We ran DFT-r2SCAN on Hf$_{3}$CrC$_{3}$ in No. 8 and found that its mean atomic volume is 13 Å3/atom.
We ran G₀W₀@r²SCAN on Ca$_{2}$Y$_{2}$HfSi$_{3}$O$_{13}$ in No. 2 and found that its calculated E$_{g}$^G₀W₀ is 7.71 eV.